Computed values

Within hybrid DFT (HSE06), the V<sub>O</sub> defect in zircon-type hafnium silicate (-1 charge state, S = 1/2, symmetry close to Cs) (remark: this charge is never the stable one) is found to have a total spin population on the Hf atoms of 0.63 electrons, a total spin population on the O atoms of 0.26 electrons and a total spin population on the Si atoms of 0.11 electrons.
Within r2SCAN on HSE06 geometries, Y on Hf's site in monoclinic HfO2 (P21/c) (charge +1, spin 1, about C1 symmetry) (remark: a lower, rearranged state exists) is found to have a total spin population on the Hf atoms of -0.08 electrons, a total spin population on the O atoms of 2.08 electrons and a total spin population on the Y atoms of 0.00 electrons.
Within DD-PBE0 on HSE06 geometries, interstitial Hf in diamond cubic Si (Fd-3m) (charge +2, spin 1, about C3v symmetry) (remark: the ground state is unsure) is found to have a total spin population on the Hf atoms of 0.51 electrons and a total spin population on the Si atoms of 1.49 electrons.
A vacancy of Zr in HfZrO4 (Pc) (polar orthorhombic phase, Hf and Zr in alternate (001) planes, charge -1, spin 1/2, about C1 symmetry) was studied in DD-PBE0 on HSE06 geometries (remark: the state is in doubt), where its total spin population on the Hf atoms equals 0.00 electrons, its total spin population on the O atoms equals 0.99 electrons and its total spin population on the Zr atoms equals 0.01 electrons.
Hf on Si's site next to a vacancy of O in alpha-quartz SiO2 (P3221) (charge -1, spin 1/2, about C1 symmetry) was studied in hybrid DFT (HSE06) (remark: a lower, rearranged state exists), where its total spin population on the Hf atoms equals 0.54 electrons, its total spin population on the O atoms equals 0.27 electrons and its total spin population on the Si atoms equals 0.19 electrons.